formula & case & theory & remark & initial-state chemical shift of the O 1s binding energy from its mean in the defect-free film [eV] & ΔE$_B$(O 1s, initial state) with respect to the same site in the defect-free cell [eV] \\
\hline
amorphous-phase Ga$_2$O$_3$ & O atom (bonded to 3 Ga; 3.85 Å from the defect) at interstitial H (charge +1; as a hydroxyl; nearest metals Ga at 2.4 Å, Ga at 2.5 Å, Ga at 2.6 Å, Ga at 2.6 Å and Ga at 2.7 Å) & DFT-r2SCAN & not checked against measurements; a learned potential made the glass; without the cell's charged background, about 0.2 eV higher per unit of positive charge; with the core hole its sign may differ & 0.32 & 0.00 \\
amorphous multicomponent oxide with In, Ga and Zn cations in a mole ratio of 10:1:1 & O atom (neighbours Zn at 1.96 Å (which has 5 O), In at 2.11 Å (6 O), In at 2.13 Å (3 O); 3.06 Å from the defect) at an O vacancy holding one H (charge -1; as H on metal; the missing O was bonded to 3 In and 1 Zn; nearest metals In at 1.7 Å, In at 2.0 Å, In at 2.3 Å, In at 3.5 Å and In at 3.9 Å) & DFT-r2SCAN & not checked against measurements; a learned potential made the glass; it may ionize in a larger cell; metals trap two of the electrons, and in HSE06 such forms are almost never as stable as charge +1; without the cell's charged background, about 0.2 eV higher per unit of positive charge; with the core hole its sign may differ & -0.08 & -0.25 \\